Calculated properties

bare bixbyite-type In₂O₃(111), ligand transfer O* + SO2Cl2 → O-SO2Cl* + Cl*, which hands Cl to a top In atom (originally bonded to 5 O), periodic surface cell, 1.78 nm² in area
functional: r2SCAN+rVV10
remark: the ligand ends on another atom
Cl-In distance in the product between the atoms that were meant to bond: 4.30 Å
bond distance of the new S–O bond in the final state: 1.54 Å